DFT results

crystal & space group & system & method & remark & result \\
\hline
4H-SiC & P63mc & Ni on C's site, 4H polytype, quasi-cubic (k) C site, charge +2, Ni relaxed off the site, like an interstitial beside a vacancy, no free-carrier scattering, averaged over directions & r2SCAN + T-matrix and Boltzmann transport & this method missed its lab check on dopants that give free carriers; the defect's scattering is probably a little low & critical defect concentration for a 10% drop in κ$_{L}$ at 300 K 1.8e+18 cm⁻³; critical defect concentration for a 50% drop in κ$_{L}$ at 300 K 3e+19 cm⁻³ \\
ZnInGaO4 & R3m & Pt on In's site, ordered model, charge +1, no free-carrier scattering, averaged over directions & r2SCAN + T-matrix and Boltzmann transport & this method missed its lab check on dopants that give free carriers; the defect's scattering is probably a little low; the real, disordered material conducts heat much less well & critical defect concentration for a 10% drop in κ$_{L}$ at 300 K 1.2e+20 cm⁻³ \\